{"formula": "tetragonal CuUBa₂O₆", "sg": "I4/m, tetragonal", "xc": "DFT (PBEsol)", "largest spin moment on one atom [μB]": 0.554}
{"formula": "tetragonal NpOSe", "sg": "P4/nmm, tetragonal", "xc": "r2SCAN meta-GGA", "largest spin moment on one atom [μB]": 2.786}
{"formula": "PbReF6", "sg": "R-3", "xc": "r2SCAN meta-GGA", "largest spin moment on one atom [μB]": 1.776}
{"formula": "tetragonal cerium fluorosulfide", "sg": "P4/nmm, tetragonal", "case": "(001) facet, 13.8-Å-thick slab", "xc": "HSE12s", "remark": "doubtful: the cells may be in different spin or electronic states, so their differences needn't come from the stated change", "largest spin moment on one atom [μB]": 0.962}